DFT results

Task: estimate the optB88-vdW//rev-vdW-DF2 result for the elementary step BHOC(CF$_3$)(CHC(CF$_3$)(O))* → BH* + hfac* over Rh(111) (hfac: hexafluoroacetylacetonate) (remark: not checked against measurements).
Answer: surface reaction energy ΔE, each adsorbate in its own cell 0.63 eV

Q: What does rev-vdW-DF2 give for Mo–ring bond cleavage in adsorbed Mo(cyclo[C(CHCH$_3$)CHCHCHCHCH]) on Mo(321), giving Mo* and cyclo[C(CHCH$_3$)CHCHCHCHCH]* (remark: this method missed its lab check; no saddle, as the path falls straight to the products)?
A: The ΔE$_{max}$ of the proposed path vs. adsorbed reactant is 0.22 eV.

Q: What does rev-vdW-DF2 give for SiO on (110)-oriented tetragonal MoSi$_2$ with a mixed Mo/Si terminating layer (remark: this method missed its lab check on binding energies)?
A: The harmonic ΔG$_{ads}$ at 200 °C, 10 Pa is -1.15 eV, the harmonic ΔG$_{ads}$ at 300 °C, 10 Pa is -0.89 eV and the harmonic ΔG$_{ads}$ at 400 °C, 10 Pa is -0.64 eV.

Q: What does HSE06-D3(BJ) on r2SCAN+rVV10 geometries give for a 0°-aligned PtS$_2$-on-HfS$_2$ heterobilayer with AbC-BcA stacking order (sites labeled bottom to top, uppercase for anions and lowercase for cations, strained to the same lattice parameter) (remark: not checked against measurements)?
A: The electrostatic potential of the top vacuum region relative to the bottom one is -27.8 mV.

Task: estimate the scalar-relativistic r2SCAN result for the Ga + As system (two neutral atoms in free space) (for the lowest-energy unrestricted determinant found).
Answer: twice the total spin projection (2S_z) at 1.2 Å 0.00, twice the total spin projection (2S_z) at 1.3 Å 0.00, twice the total spin projection (2S_z) at 1.4 Å 0.00, twice the total spin projection (2S_z) at 1.5 Å 0.00, twice the total spin projection (2S_z) at 1.6 Å 0.00 and twice the total spin projection (2S_z) at 1.8 Å 0.00

Task: estimate the DFT-LDA result for an antiparallel bilayer of PtS2 on GaS sliding from AbbA BaC to AbbA CbA stacking (sites labeled bottom to top, uppercase for anions and lowercase for cations, strained to the same lattice parameter) (remark: not checked against measurements).
Answer: a 3.525 Å, change in the electrostatic potential step (top vacuum minus bottom vacuum) -157.4 mV, 2D ferroelectric polarization (half the magnitude of the out-of-plane dipole change per area on switching) 0.697 pC/m, sliding barrier (out of AbbA CbA stacking) 24.65 meV per unit cell, sliding barrier per area (out of AbbA CbA stacking) 2.291 meV/Å² and sliding barrier (out of AbbA BaC stacking) 13.41 meV per unit cell

Q: What does scalar-relativistic PBE0 give for an isolated pair of neutral Cu and Ag atoms (lowest electronic state found, head-on collision, by centre-of-mass energy) (remark: not checked against measurements)?
A: The internuclear separation at closest approach for E = 1000 eV is 0.614 Å and the internuclear separation at closest approach for E = 3000 eV is 0.4435 Å.

Q: What does PBEsol ΔSCF on r2SCAN+rVV10 geometries give for a surface Ti atom (bonded to H and 8 Si; level with the adsorbate-free surface's top heavy atom) beside reacted SiHMe3 (split into C3H9Si (on Si and Ti) and H (on Si and Ti)) on bare C54-TiSi2(001) (coverage 0.64 per nm²) (remark: its lab check passed, but had no case like this; the thin slab distorts; the surface is metastable, as it has a lower form; its calibration, in a metal, may not carry over; other products may be lower)?
A: The Ti 2p3/2 core-level binding energy (CLBE, Fermi-level reference, aligned to one measured peak) is 453.81 eV.

Task: estimate the DFT-LDA result for tetragonal (P42/nmc) Hf0.5Zr0.5O2 with Al on 3.12% of the cation sites, Y on 3.12% of the cation sites and compensating vacancies on 1.56% of the O sites (stress-free, one quasi-random Hf15Zr15AlYO63 cell) (remark: not checked against measurements).
Answer: one third of the trace of the optical dielectric tensor 5.29

Task: estimate the DFT-LDA result for antipolar orthorhombic (Pbca) HfO2 (clamped to the polar phase's (101) plane at -3% biaxial strain, in its own lowest orientation) (remark: not checked against measurements).
Answer: calculated energy band gap 4.25 eV

Q: What does r2SCAN molecular dynamics give for the N recoil in aluminum nitride (AlN) (space group No. 186) (WZ, PKA coordinated by 4 Al, 192 atoms, 0 K, recoil ≈3° off a bond axis and toward that neighbor, 3° to a PKA→bonded neighbor vector, 71° to c, impact parameter b = 0.1 Å for Al 1.9 Å downrange, single run, E$_{PKA}$ = 39.1 eV)?
A: The t(E$_{pot}$,max) is 68.4 fs, the PKA displacement at the potential energy maximum is 0.85 Å, the minimum Al–Al distance reached in the cell is 1.84 Å, the closest approach between any aluminum atom and any nitrogen atom in the cell is 1.06 Å and the minimum N–N distance reached in the cell is 2.06 Å.

Q: What does scalar-relativistic r2SCAN give for the Zn + Kr system (two neutral atoms in free space) (for the lowest-energy unrestricted determinant found)?
A: The twice the total spin projection (2S_z) at 2 Å is 0.00, the twice the total spin projection (2S_z) at 2.2 Å is 0.00, the twice the total spin projection (2S_z) at 2.4 Å is 0.00, the twice the total spin projection (2S_z) at 2.6 Å is 0.00, the twice the total spin projection (2S_z) at 2.8 Å is 0.00 and the twice the total spin projection (2S_z) at 3 Å is 0.00.

Q: What does HSE06-D3(BJ)//r2SCAN+rVV10 give for the reaction Sc(HCOO)3* + 3 H* (on O) → Sc vacancy holding 3 H + Sc(HCOO)3(g) at a top Sc atom (originally bonded to 5 O) on adsorbate-free Sc$_2$O$_3$(111) (bixbyite) (1.67 nm² supercell) (remark: not checked against measurements; a state may be metastable; the last uptake includes an O atom's return to its site)?
A: The desorption energy (E$_{des}$) of the etch product is 5.17 eV.

Task: estimate the LAK on r2SCAN geometries result for an O atom (bonded to 1 In, 1 Ga and 1 Zn at 2.01 to 2.12 Å) in amorphous InGaZnO$_4$ quenched at 270 K/ps (quenched, defect-free, sample ID 3) (remark: such values missed their lab check; a learned potential made the glass).
Answer: NQCC C_Q for ¹⁷O 2.86 MHz

Q: What does LAK on r2SCAN geometries give for an O atom (bonded to 1 In and 2 Ga; 2.10 Å from the defect) at an O vacancy holding two H (charge +2; as one H on metal and a hydroxyl; the missing O was bonded to 3 In; nearest metals In at 2.1 Å, In at 2.5 Å, Zn at 2.8 Å, In at 2.9 Å and Zn at 3.4 Å) in a-InGaZnO (In:Ga:Zn = 4:2:3) (remark: such values missed their lab check; a learned potential made the glass)?
A: The NQCC C_Q for ¹⁷O is 3.80 MHz.

Q: What does B3LYP-D4/C-PCM give for the second transition state in the aqueous oxidation of the Ge-Sn bond of Ge(OH)3-SnH3 (a cluster model of GeSn) by HO2⁻ (3 further explicit waters, etchant at 1 mol/L, multistep oxidation; at this point: Sn-O forms, Ge-Sn breaks, O-O breaks and 2 H transfers)?
A: The Ge–Sn(leaving group) distance is 2.753 Å and the imaginary frequency magnitude is 459 1/cm.

Q: What does LAK on r2SCAN geometries give for an O atom (bonded to 1 Ga and 3 Zn at 1.86 to 2.20 Å) in amorphous Ga-Zn oxide (Ga:Zn = 1:2) (defect-free, quenched sample 2) (remark: such values missed their lab check; a learned potential made the glass)?
A: The NQCC C_Q for ¹⁷O is -2.39 MHz.

Task: estimate the transition-state theory on r2SCAN+rVV10 (no better than guessing on published processes) result for the initial uptake of MoCl5 with no inhibitor on clean Rh(111) vs. amorphous SiO$_2$ with 4.1 OH/nm² (p$_{precursor}$ = 10 Pa) (remark: this method missed its lab check on sticking probabilities; first steps on ideal surfaces, not a film's selectivity; one patch of a glass that a learned potential made; the slab has a lower form; this approach missed its lab check on selectivity; uptake on Rh(111) may be too high; uptake on SiO2 may be too low).
Answer: log10 of the uptake rate ratio of Rh(111) to SiO$_2$ at 250 °C 1.0, log10 of the uptake rate ratio of Rh(111) to SiO$_2$ at 400 °C 1.8 and log10 of the uptake rate ratio of Rh(111) to SiO$_2$ at 550 °C 2.2

Task: estimate the RPBE-D3//r2SCAN+rVV10 result for HfCl4 adsorbed on amorphous SiO2 with 4.1 Si-CH3 per nm² (coverage 0.69 per nm², intact) (remark: not checked against measurements; one small patch, and a learned potential made the glass; at best metastable, as a reacted form is lower in r2SCAN+rVV10).
Answer: adsorption energy, defined as E(adsorbate/surface) − E(surface) − E(free adsorbate) -0.64 eV

Task: estimate the r2SCAN+rVV10 result for the etch step (*Si)SiH3 + *Si-H → *Si-*Si + SiH4(g), where the two that stay were already bonded before the step (SiH4 leaving, with a neighbour's H; once the site has reacted with 2 H2) on Si(100) 2×1 with both atoms of every dimer bearing one H (1.18 nm² supercell).
Answer: interatomic Si-H distance in the activated complex (bond made by the reaction) 1.70 Å, r(Si-H) at the TS, bond broken 1.61 Å, Si-Si interatomic distance at the saddle point, a bond the reaction breaks 2.77 Å and lower bound on the imaginary-mode wavenumber of the transition state 181 1/cm

Task: estimate the r2SCAN+rVV10 result for the reaction Ru(tmm)(CO)3 → Ru(tmm)(CO)2* + CO* (Ru(tmm)(CO)3 = tricarbonyl(trimethylenemethane)ruthenium) at a full inhibitor layer of butylamine (bound by BuNH2 → C4H10N* + ½ H2; 6.1 per nm²), less one molecule per cell, on bare Cu(111) (1.48 nm² cell) (remark: not checked against measurements; an unconfirmed saddle).
Answer: E$_{TS}$ − E(separated reactants) 1.98 eV, ΔE‡ (from the adsorbed state) 2.51 eV and transition-state destabilization by the inhibitor (positive if raised), inhibited minus uninhibited surface at their respective best sites 2.74 eV

Task: estimate the r2SCAN with semicore states result for an In atom (bonded to 4 O at 2.03 to 2.15 Å) in a-InGaZnO (In:Ga:Zn = 1:1:2) (quenched, defect-free, sample ID 4) (remark: such values missed their lab check, which had only other elements; a learned potential made the glass).
Answer: ¹¹⁵In C_Q -266 MHz

Task: estimate the DD-r2SCAN result for an oxygen–zirconium divacancy in monoclinic zirconia (most stable configuration of each charge state) (remark: the supercell may bias an open shell's anisotropy; not checked against measurements).
Answer: strain derivative of the defect formation energy, dE_f/dε, for biaxial tension in the (001) plane, q = -3, E$_F$ at the VBM -146 meV/% and slope of defect formation energy vs. tensile strain, uniaxial stress along [100], charge -3, Fermi level at the valence band edge -171 meV/%

Task: estimate the PBE0-D3(BJ)/SMD//B3LYP-D4 with 12 explicit outer waters result for the aqueous equilibrium [Al(C6H4O2)(H2O)4]⁺ + C6H4O2²⁻ ⇌ [Al(C6H4O2)2(H2O)2]⁻ + 2 H2O (ligand, in any protonation state: catecholate) (remark: the same calculation in ωB97M-V/SMD missed its lab check; the method's mean absolute error on like measurements is 2.2 log units).
Answer: log10 of the complex formation constant at 25 °C 15.2